First-principles data

crystal  space group  method  sulfur 3p band centre (filled states only, valence band top at zero) [eV]
BaCuTaS4  P2_1/m, no. 11  r2SCAN+rVV10  -3.02
Y<sub>2</sub>PbSi<sub>2</sub>S<sub>8</sub>  Cc, #9  r2SCAN meta-GGA  -2.25